Computed values

Task: estimate the r²SCAN result for Mo3Te4 (R-3).
Answer: shear modulus 15 GPa and modulus of elasticity 39 GPa